First-principles data

According to r2SCAN meta-GGA, niobium pentoxide (Nb$_2$O$_5$) (Pmmn) has a ΔE (vs. I4/mmm phase) of -157.0 meV per atom.